First-principles data

ErRh2Si3 (P6/mmm), (10-10) surface by DFT (PBEsol) → surface formation energy 1.41 J m-2
Ga2InOs (P4_2/mnm) by r2SCAN+rVV10 → volumetric mass density 9.73 g/cm3, decomposition energy ΔE_d (compound minus competing phases) 59 meV per atom, E_coh 4.47 eV/atom, DOS(E_F) 0.01 per eV per atom
TiO2 (Pnma) by DFT (r2SCAN) → volumetric mass density 3.78 g/cm3, E_coh 6.71 eV/atom [experimental value: TiO2 (phase not stated): cohesive energy = 6.62 eV per atom; TiO2 (rutile, P42/mnm): density = 4.26 g/cm³ (white pigment)]
La3Pd12ThS16 (Fm-3) by DFT (r2SCAN) → volumetric mass density 6.55 g/cm3, decomposition energy ΔE_d (compound minus competing phases) -9 meV per atom, E_coh 4.70 eV/atom, DOS(E_F) 0.34 per eV per atom
Pt4NiTe4 (P2/m) by DFT (r2SCAN) → modulus of rigidity (G) 35 GPa, elastic modulus (E) 95 GPa
Cs12Ag5BiCuTa5Te24 (F222) by DFT (r2SCAN) → formation energy -0.78 eV/atom
Al4BiAg3O12 (Im-3) by DFT (r2SCAN) → formation energy -1.85 eV/atom
AlLu3O6 (Cmc2_1) by DFT (r2SCAN) → volumetric mass density 8.75 g/cm3, decomposition energy ΔE_d (compound minus competing phases) 30 meV per atom, E_coh 7.07 eV/atom